{"formula": "Si(100)-(2×1):F with one F per dimer atom", "case": "etch step (*Ge)2(*SiF)SiF + HF(g) → (*Ge)(*SiF)SiF2 + *GeH (HF breaking the Si-Ge back bond; Ge in place of two of the site's Si neighbours), A_cell = 1.18 nm²", "xc": "r2SCAN+rVV10", "Si-F distance at the transition state (a bond that the reaction forms) [Å]": 1.88, "Ge-H distance at the transition state (a bond that the reaction forms) [Å]": 1.99, "scissile F–H bond length in the transition structure [Å]": 1.05, "scissile Si–Ge bond length in the transition structure [Å]": 2.82, "lower limit on the imaginary-mode frequency ν_i at the saddle point [cm^-1]": 358}
{"formula": "amorphous SiO2 surface with 4.1 OH nm⁻²", "case": "etch step (*O)2SiF2 + HF(g) + HF(g) → (*O)SiF3 + *OH + HF(g) (HF breaking the Si-O back bond, with a second HF as the proton's relay; once the site has reacted with 1 HF), Si site with initial d(Si–F) = 1.57, 1.58 Å and d(Si–O) = 1.59, 1.61 Å, 1.45 nm² supercell", "xc": "r2SCAN+rVV10", "remark": "one patch of a glass that a learned potential made; one site of one small amorphous model; the surface is metastable, as it has a lower form", "interatomic Si-F distance in the activated complex (bond made by the reaction) [Å]": 1.88, "interatomic F-H distance in the activated complex (bond made by the reaction) [Å]": 1.16, "interatomic O-H distance in the activated complex (bond made by the reaction) [Å]": 1.25, "F–H distance at the saddle point, shorter of two bonds broken by the reaction [Å]": 1.11, "F-H distance at the transition state, a bond that the reaction breaks, longer of two [Å]": 1.13, "Si-O separation at the saddle point (bond broken in the reaction) [Å]": 1.72}
{"formula": "β-Si3N4(0001) with 6.0 NH2 and 6.0 NH per nm²", "case": "etch step (*N)2(*NH)SiH + HF(g) → (*N)2(*NH)SiF + H2(g) (HF replacing H), 1.50 nm² cell", "xc": "r2SCAN+rVV10", "Si-F distance at the transition state (a bond that the reaction forms) [Å]": 2.08, "H-H distance at the transition state (a bond that the reaction forms) [Å]": 0.88, "scissile F–H bond length in the transition structure [Å]": 1.31, "scissile Si–H bond length in the transition structure [Å]": 1.72, "lower limit on the imaginary-mode frequency ν_i at the saddle point [cm^-1]": 725}
{"formula": "Si0.5Ge0.5(100)-(2×1) with one F per dimer atom", "case": "etch step F(g) → F (on its neighbour Si), with the surface's Si-Si parted (the first reaction of F• near the Ge-Si dimer bond of (*Ge)2(*SiF)GeF), 1.22 nm² slab cell", "xc": "r2SCAN+rVV10", "remark": "its electronic state is in doubt; one random arrangement of the alloy; the etchant has already bound at the start; the saddle may be that of another motion", "interatomic Si-F distance in the activated complex (bond made by the reaction) [Å]": 2.15, "lower bound on the imaginary frequency of the first-order saddle point [cm^-1]": 191}